First-principles data

Formula & Space group & Method & Remark & Energy of formation [eV/atom] & measured \\
\hline
Ba$_4$SSe$_3$ & P4/mmm & r²SCAN & - & -2.39 & - \\
Sn$_2$LiNaBr$_6$ & R3 & LDA & doubtful: it includes the strain energy of another functional's geometry & -1.30 & - \\
Ga4P3Sb & I-42m & GGA-PBEsol & - & -0.30 & - \\
YScIn6 & P4/mmm & MACE-MPA-0 (machine-learned potential) & - & -0.31 & - \\
Pd$_5$MgP & P4/mmm & vdW-DF-cx & doubtful: it includes the strain energy of another functional's geometry & -0.56 & - \\
Zn3CdSSe3 & R3m & SevenNet-l3i5 (machine-learned potential) & - & -0.44 & - \\
Cd2Hg2SeSTe2 & Pm & BEEF-vdW & - & -0.27 & - \\
TaZrC & P2$_1$/m & r²SCAN & - & -0.68 & - \\
Cu$_2$CaSe$_2$ & P$\bar{3}$m1 & MACE-MPA-0 (machine-learned potential) & - & -0.85 & - \\
SnGe$_5$Si$_2$ & R3m & GGA-PBEsol & - & 0.05 & - \\
Sn$_2$Au$_5$Ag & I4/mmm & HSE & - & -0.02 & - \\
Sc2PdSi2 & P4/mbm & MS0 & - & -0.89 & - \\
half-Heusler RhHfSb & - & rSCAN & - & -1.05 & - \\
ZnCd$_3$Sc$_2$Mg$_2$ & P$\bar{4}$m2 & GGA-PBEsol & - & -0.28 & - \\
Zr$_2$Y$_4$CN$_5$ & C2/m & HSE & - & -1.61 & - \\
ScSBr & C2/m & rVV10 & - & -1.94 & - \\
VWSe2Te2 & P3m1 & rVV10 & - & -0.31 & - \\
V$_3$NbCo$_4$ & I4/mmm & RPA@r²SCAN & - & -0.03 & - \\
In$_2$Ti$_6$CN & Fm$\bar{3}$m & LDA & - & -0.88 & - \\
ZnNbTiHf & P4mm & GGA-PBEsol & - & -0.09 & - \\
In$_2$ZnSeS$_3$ & Cm & LDA & - & -0.71 & - \\
Ir$_2$Nb$_3$V$_3$ & R32 & r²SCAN+rVV10 & doubtful: it includes the strain energy of another functional's geometry & -0.49 & - \\
chalcopyrite CuInSe2 & I-42d & GGA-PBEsol & - & -0.41 & formation enthalpy -200 kJ/mol \\
ScGa4AlP6 & P3m1 & HSE & - & -0.63 & - \\